Computed values

SevenNet-0 (machine-learned potential) predicts that Sn₃FeRe₂ (Cmmm) has a shear modulus (VRH average) of 21.74 GPa, an E_VRH of 61.57 GPa, a Poisson's ratio νH in the Hill approximation of 0.416, a vL (polycrystal) of 3.737 km s⁻¹, a transverse sound velocity vt of the polycrystalline aggregate of 1.420 km s⁻¹ and a Debye temperature from elastic constants of 176.3 K.
SCAN gives zinc tin diphosphide (P4̄m2) (-0.8% isotropic strain within the (001) plane) a computed VBM–CBM gap of 0.8 eV. Experimentally, unstrained ZnSnP2 (chalcopyrite, I-42d) has a band gap of 1.45 eV.
r²SCAN gives AuAgLa₄Mg₆ (Fmm2) a V/N of 27 Å3/atom.
HSE06 gives IrAgIn2 (Pmmm) a computed VBM–CBM gap of 0.0 eV.
PBEsol gives Cu₂ScYO₄ (P3̄m1) a lowest q = 0 optical phonon frequency ν_opt (minus sign if imaginary) of 42.48 cm^-1, a direction-averaged optical dielectric constant of 5.596, a long-wavelength index of refraction (isotropic average) of 2.366 and a double refraction (ne − no) of -0.147.
LDA predicts that ordered YGa₀.₅Al₀.₅ (P4/mmm) has a mean density of states in a window of roughly ±0.2 eV centred on EF of 0.355 states/eV per atom and an average Fermi velocity of 4.807 10⁵ m/s.
MACE-MPA-0+D3(BJ) (machine-learned potential) predicts that AgScBa₂O₄ (P4/mmm) (remark: without LO-TO splitting) has a top zone-centre optical mode of 561 cm^-1.
DD-r²SCANH predicts that AuPS2 (Pm) (+2% biaxial strain in the (100) plane) has a computed VBM–CBM gap of 1.7 eV.